compound	space group	case	method	remark	result	lab value
Ge$_2$SiN$_4$	#9	-1.5% biaxial strain in the (001) plane	PBE0@PBE	-	theoretical smallest direct gap 5.159 eV	-
BiSn$_2$Sb$_3$Te$_8$	#8	-1.5% biaxial strain in the (100) plane	rev-vdW-DF2	-	lattice constant a 28.27 Å; lattice constant b 4.321 Å; lattice constant c 7.493 Å; density 6.676 g/cm³; mean distance to the nearest neighbour 3.066 Å; shortest distance from Te to its first shell of neighbours 2.991 Å	-
MgPdTe4	P21/c	+1% biaxial strain in the (010) plane, other dimensions held	PBEsol	-	mean distance to the nearest neighbour 2.745 Å; shortest distance from Te to its first shell of neighbours 2.681 Å; longest distance from Te to its first shell of neighbours 3.017 Å	-
GaIn$_3$TeSe$_3$	#156	+1% uniaxial strain along [0001]	HSE06@PBE	-	theoretical band gap 1.00 eV	-
L10 FeNi	P4/mmm	+1% biaxial strain in the (001) plane	rSCAN	-	density of states within about 0.2 eV of the Fermi level 0.629 states/eV per atom; mean Fermi velocity 5.093 10⁵ m/s; spin polarisation near the Fermi level -57.75 %; largest spin moment on one atom 2.923 μB; energy relative to the unstrained cell 1.724 meV/atom; mean in-plane stress, positive in tension 2.389 GPa	unstrained Fe0.5Ni0.5 (alloy, Fm-3m): ordered moment 2.54 μB (single crystal, for Fe, 300 K, disordered, neutron scattering)
Nb$_3$TaAsP$_3$	#25	+1.5% uniaxial strain along [100]	MACE-MPA-0 (machine-learned potential)	-	energy relative to the unstrained cell 3.002 meV/atom; uniaxial stress, positive in tension 3.972 GPa	-
TiF$_2$Br$_2$	#65	-	PBE+D3(BJ)	-	lattice constant a 3.910 Å; lattice constant b 16.02 Å; lattice constant c 3.905 Å; density 3.336 g/cm³; mean distance to the nearest neighbour 2.134 Å; shortest distance from Br to its first shell of neighbours 2.405 Å	-
Cu2CoSnSe4	Fmm2	+0.75% shear strain between [100] and [010]	WC	-	density of states within about 0.4 eV of the Fermi level 0.500 states/eV per atom; largest spin moment on one atom 1.747 μB	-
TiZrHfN$_3$	#44	-	r2SCAN	-	theoretical band gap 0.00 eV	-
VRuSi	F-43m	-	r2SCAN	-	volume 15.3 Å³ per atom	-
PbSi$_3$	#160	-	PBEsol	-	volume 24.3 Å³ per atom	-
zinc blende AgBr	-	+1% biaxial strain in the (001) plane	GW (G₀W₀@PBE)	-	theoretical band gap 2.39 eV	unstrained AgBr (Fm-3m): band gap 2.7 eV (indirect)
NiCo$_4$Ge$_{10}$	#139	-	r2SCAN	-	theoretical band gap 0.00 eV	-
MnO	P42/mmc	-	PBE	not the ground state	density of states within about 0.2 eV of the Fermi level 0.529 states/eV per atom; mean Fermi velocity 2.959 10⁵ m/s; spin polarisation near the Fermi level 16.74 %; largest spin moment on one atom 2.985 μB	MnO (rock-salt, Fm-3m): ordered moment 4.7 μB (for Mn)
Au$_2$AsPO$_8$	#5	+1.5% biaxial strain in the (001) plane	PBE	-	longest distance from As to its first shell of neighbours 1.738 Å; strain normal to the (001) plane -1.324 %	-
WTi3O8	C2/m	-1% biaxial strain in the (001) plane	r2SCAN	doubtful: the average over energy may be far from the value at the Fermi level itself, and can even change the other way	density of states within about 0.4 eV of the Fermi level 0.389 states/eV per atom; spin polarisation near the Fermi level 52.48 %	-
Si$_2$O$_3$H$_2$	#148	+2.4% uniaxial strain along [0001]	rev-vdW-DF2	-	energy relative to the unstrained cell 0.158 meV/atom; uniaxial stress, positive in tension 0.326 GPa	-
Cd$_4$S$_2$SeTe	#8	-	PBE	doubtful: it includes the strain energy of another functional's geometry	energy of formation -0.55 eV per atom	-
ordered Zr$_{0.25}$Ti$_{0.75}$O$_2$	#65	-1.6% biaxial strain in the (010) plane	vdW-DF	-	theoretical band gap 1.97 eV	-
GaAlO3	Cm	-	LDA	-	energy of formation -2.85 eV per atom	-
Ni$_2$PtPdCo$_2$	#156	+1.6% uniaxial strain along [0001], other dimensions held	SevenNet-0 (machine-learned potential)	-	energy relative to the unstrained cell 3.567 meV/atom; uniaxial stress, positive in tension 5.549 GPa	-
Re$_2$Mo$_2$S$_7$Se	#156	-	r2SCAN	-	density of states within about 0.4 eV of the Fermi level 0.423 states/eV per atom	-
ordered Ge$_{0.5}$Sn$_{0.5}$O	#129	-	rev-vdW-DF2	-	theoretical band gap 0.91 eV	-
perovskite-type NbRbO$_3$	#38	-	PBEsol	-	shear modulus (Hill average) 51.54 GPa; Young's modulus (Hill average) 133.2 GPa; Poisson's ratio (Hill average) 0.292; longitudinal speed of sound in a polycrystal 5.599 km/s; transverse speed of sound in a polycrystal 3.035 km/s	-